Computed values

| compound | case | functional | remark | classical barrier for electron capture at charge state +1 (configuration-coordinate diagram) [eV] | Marcus barrier for electron capture in charge state +1 [eV] |
|---|---|---|---|---|---|
| baddeleyite-type HfO2 | phosphorus-for-hafnium substitution (P_{Hf}), net spin 0 μB at charge +1 and 1 μB at charge 0, in a metastable form at charge 0 | HISS | one charge is never the lowest (negative U); from an extrapolated curve; such barriers missed their lab check, and real ones can be far lower | 0.07 | 0.08 |